DFT (PBEsol) gives Ti4Zr2GeAs2 (Amm2) (+1% biaxial strain in the (001) plane) a strain-induced change in total energy of 1.615 meV per atom and an avg. in-plane stress (+ = tension) of 2.068 GPa. r2SCAN+D3(BJ) gives GaAlNBi (Pmn21) (+2.4% biaxial strain in the (010) plane) (remark: doubtful) a strain-induced change in total energy of 11.20 meV per atom.